Calculated properties

According to r²SCAN, the recoil ejection of F from the surface of p(2×2)-reconstructed Ge(100) slab (initially adsorbate-free, tilted dimers) with F added at a surface density of 9.4 nm⁻² (outermost F atom with 1 F-Ge bond to the surface, recoil along the outward surface normal, 1.28 nm² cell, 0 K) (remark: on a coarse k-mesh that may miss the band edges) has a calculated band gap Eg of the slab prior to recoil of 1.41 eV.